Cu (copper) (space group Fm3̄m), ordered alloy formed by replacing 1 out of every 16 Cu atoms with Mg, Cu₁₅Mg (neutral, Im-3m), loaded in tension along [110] with the transverse and shear stresses relaxed
functional: DFT (r2SCAN)
separation of the neighboring copper atoms pulled apart most under tensile loading to 0% strain: 2.515 Å
separation of the neighboring copper atoms pulled apart most under tensile loading to 1% strain: 2.544 Å
separation of the neighboring copper atoms pulled apart most under tensile loading to 2.5% strain: 2.589 Å
separation of the neighboring copper atoms pulled apart most under tensile loading to 5% strain: 2.666 Å
separation of the neighboring copper atoms pulled apart most under tensile loading to 6.2% strain: 2.706 Å
separation of the neighboring copper atoms pulled apart most under tensile loading to 7% strain: 2.731 Å